According to PET-OMat-S (machine-learned potential), AlB₃N₃P in #8 (uniaxial [001] strain of -0.5%) has an E_strain of 0.206 meV/atom and an axial stress under uniaxial loading (tensile positive) of -1.574 GPa. At the GGA-PBEsol level, BaPbHf2O6 in Pm shows a harmonic mean of the directional hole effective masses of 0.674 m0. At the PBE+D3(BJ) level, W2MoReSe8 in P3m1 shows a N(E) within ~0.4 eV of EF of 0.252 states/eV per atom, a spin polarization near the Fermi level of 7.31 % and a maximum atom-resolved spin moment of 0.168 μB. At the r²SCAN level, AlGaInP₃ in #8 (+0.8% equibiaxial strain in (100)) shows a lattice parameter along the a axis of 13.11 Å, a unit-cell edge length b of 3.989 Å, a c-axis length of 5.657 Å, a density ρ of 3.789 g cm⁻³, an average nearest-neighbor distance ⟨dNN⟩ of 2.395 Å and a minimum distance from P to its nearest neighbors of 2.364 Å. At the LDA level, PbSiGe2 in P3m1 (-0.75% uniaxial strain along [0001]) shows a N(E) within ~0.2 eV of EF of 0.124 states/eV per atom. According to PET-OMat-S (machine-learned potential), Co₅Ge₆IrZr in #35 has a lowest ω_opt(Γ) (< 0 if imaginary) of -117.9 1/cm. According to LDA, ferruccite (BF₄Na) in #63 has a calculated direct gap Eg,dir of 8.649 eV. At the GGA-PBE level, Sr2CuWO6 in I4/m (+3% uniaxial strain along [100]) (remark: doubtful) shows a net magnetic moment μ of 0.10 μ_B/atom.